Simulation summary

Q: What does PET-MAD-S 1.6 (machine-learned potential) give for InAlBAs3 [Cm]?
A: The polycrystalline shear modulus in the Voigt-Reuss-Hill approximation is 46.52 GPa, the E_VRH is 116.0 GPa, the Poisson's ratio (Voigt–Reuss–Hill average) is 0.246, the empirical Vickers hardness estimate is 7.024 GPa, the v_L (polycrystal) is 5.268 km/s and the transverse wave speed c_T in a polycrystalline solid is 3.057 km/s.

Task: estimate the SevenNet-l3i5 (machine-learned potential) result for monoclinic ordered Hf0.75Zr0.25Ta0.5Nb0.5Ge [No. 5].
Answer: polycrystalline shear modulus in the Voigt-Reuss-Hill approximation 50.50 GPa, E_VRH 136.0 GPa, highest phonon frequency at q = 0 for the cell used in the calculation 243.6 cm⁻¹, mixing energy relative to Zr2TaNbGe2 and Hf2TaNbGe2 in the Immm structure -4.044 meV atom⁻¹, Poisson's ratio (Voigt–Reuss–Hill average) 0.346 and v_L (polycrystal) 4.426 km/s

Q: What does SevenNet-l3i5 (machine-learned potential) give for orthorhombic ordered GaTa0.5Nb0.5O4 [No. 65]?
A: The polycrystalline shear modulus in the Voigt-Reuss-Hill approximation is 83.16 GPa, the E_VRH is 216.1 GPa, the Poisson's ratio (Voigt–Reuss–Hill average) is 0.299, the v_L (polycrystal) is 6.636 km/s, the transverse wave speed c_T in a polycrystalline solid is 3.551 km/s and the Debye temperature from elastic constants is 525.3 K.

Task: estimate the rVV10 result for monoclinic ordered Al0.5In0.5GaO3 [No. 8].
Answer: polycrystalline shear modulus in the Voigt-Reuss-Hill approximation 46.84 GPa, E_VRH 117.6 GPa, highest phonon frequency at q = 0 for the cell used in the calculation 700.4 cm⁻¹, mixing energy relative to InGaO3 and AlGaO3 in the Cmc21 structure 27.99 meV atom⁻¹ and Poisson's ratio (Voigt–Reuss–Hill average) 0.255

Task: estimate the DFT-PBEsol result for HgAs2 [P-3m1].
Answer: polycrystalline shear modulus in the Voigt-Reuss-Hill approximation 17.20 GPa, E_VRH 45.18 GPa, C11 89.94 GPa, C12 21.08 GPa, C13 30.82 GPa and C33 40.46 GPa

Q: What does PET-OMAD-S (machine-learned potential) give for RbMgAuSe2 [Cmme]?
A: The polycrystalline shear modulus in the Voigt-Reuss-Hill approximation is 7.11 GPa, the E_VRH is 19.25 GPa, the Poisson's ratio (Voigt–Reuss–Hill average) is 0.354, the v_L (polycrystal) is 2.366 km/s, the transverse wave speed c_T in a polycrystalline solid is 1.124 km/s and the Debye temperature from elastic constants is 124.8 K.

Task: estimate the DFT-PBEsol result for tetragonal AuGa5Te8 [No. 111].
Answer: polycrystalline shear modulus in the Voigt-Reuss-Hill approximation 18.15 GPa, E_VRH 46.41 GPa, C11 52.90 GPa, C12 31.17 GPa and C13 24.71 GPa

Q: What does PET-MAD-S 1.6 (machine-learned potential) give for orthorhombic Ge7C [No. 38]?
A: The polycrystalline shear modulus in the Voigt-Reuss-Hill approximation is 47.66 GPa, the E_VRH is 118.6 GPa, the Poisson's ratio (Voigt–Reuss–Hill average) is 0.245, the empirical Vickers hardness estimate is 7.197 GPa, the v_L (polycrystal) is 5.091 km/s and the transverse wave speed c_T in a polycrystalline solid is 2.960 km/s.

Q: What does DFT-PBEsol give for orthorhombic ordered CsBr0.75I0.25 [No. 65]?
A: The polycrystalline shear modulus in the Voigt-Reuss-Hill approximation is 5.30 GPa, the E_VRH is 13.83 GPa, the Poisson's ratio (Voigt–Reuss–Hill average) is 0.304, the v_L (polycrystal) is 2.222 km/s and the transverse wave speed c_T in a polycrystalline solid is 1.178 km/s.

Q: What does PET-OMAD-S (machine-learned potential) give for rhombohedral ordered Hg0.25Mg0.75S0.75Se0.25 [No. 160]?
A: The polycrystalline shear modulus in the Voigt-Reuss-Hill approximation is 15.03 GPa, the E_VRH is 41.23 GPa, the C11 is 79.19 GPa, the C12 is 44.52 GPa, the C13 is 38.26 GPa and the C33 is 82.02 GPa.

Q: What does SevenNet-0 (machine-learned potential) give for tetragonal TiTaNb2Ge2 [No. 99] (remark: doubtful: the cell is unstable against strain in DFT)?
A: The polycrystalline shear modulus in the Voigt-Reuss-Hill approximation is 42.91 GPa, the E_VRH is 119.6 GPa, the C11 is 206.8 GPa, the C12 is 186.6 GPa, the C13 is 146.2 GPa and the C33 is 325.7 GPa.

Task: estimate the SevenNet-0 (machine-learned potential) result for trigonal TiMn2O6 [No. 162] (remark: not the ground state).
Answer: polycrystalline shear modulus in the Voigt-Reuss-Hill approximation 87.40 GPa, E_VRH 233.2 GPa, C11 369.1 GPa, C12 185.7 GPa, C13 184.4 GPa and C33 281.4 GPa